Simulation summary

We ran r2SCAN, harmonic on CuHgTeI (Pna21) (element: Cu) and found that its square root of the one-axis MSD of copper atoms at 298 K calculated with the r²SCAN functional is 0.1654 Å.